| Crystal | System | Functional | Density of states within about 0.2 eV of the Fermi level [states/eV per atom] |
|---|---|---|---|
| TiVSnS$_{6}$ | sheet, -1% biaxial strain in its plane | r2SCAN meta-GGA | 0.426 |